crystal & symmetry & system & method & remark & result \\
\hline
pyrochlore Gd$_2$Sn$_2$O$_7$ & - & - & DFT (PBE) & - & net moment 1.27 μB/atom \\
Lu3TaO7 & C2221 & - & DFT (PBEsol) & - & volume 12.7 Å³/atom \\
tetragonal Ag1 Nb1 Si2 & P4/nmm, no. 129 & - & PET-OMAD-S (machine-learned potential) & - & bulk modulus 150 GPa \\
rhombohedral Cd1 Mg1 S2 & R$\bar{3}$m, no. 166 & P = 8 GPa & DFT (r2SCAN) & - & change in volume -7.869 % \\
BiGaO3 & C2/m & - & DFT (PBE) & - & volume 13.8 Å³/atom \\
Y6ScGaN8 & R-3m & - & PET-OMAD-S (machine-learned potential) & - & shear modulus (Hill average) 89.75 GPa; Young's modulus (Hill average) 229.1 GPa; elastic constant C11 304.4 GPa; elastic constant C12 123.7 GPa; elastic constant C13 88.99 GPa; elastic constant C33 322.5 GPa \\
Mo1 O6 W1 & - & 2D slab & DFT (PBE) & - & hole mass (harmonic mean over directions) 1.238 m_e \\
hexagonal Ge3 Ti2 Zr3 & P6$_3$/mcm, no. 193 & - & DFT (PBEsol) & - & density 6.913 g/cm³; mean distance to the nearest neighbour 2.706 Å; lattice constant a 7.815 Å; lattice constant c 5.334 Å; mean distance from the Zr site to its 15 nearest neighbours 3.139 Å \\
trigonal Hg1 Se2 Zn1 & P3m1, no. 156 & ε$_{biax}$ = +0.8% in the (10$\bar{1}$0) plane & DFT (LDA) & - & volume 25.0 Å³/atom \\
orthorhombic Mn2 S3 Zn1 & Immm, no. 71 & [001] axis strained uniaxially by +3% & MACE-MPA-0 (machine-learned potential) & not the ground state & volume 17.4 Å³/atom \\
W3AgS3 & P63/m & - & GFN1-xTB (tight binding) & - & volume 16.9 Å³/atom \\
rhombohedral Ga1 In2 O6 Sc1 & R3, no. 146 & [1$\bar{1}$00] axis strained uniaxially by +2% & DFT (PBEsol) & - & computed band gap 2.36 eV \\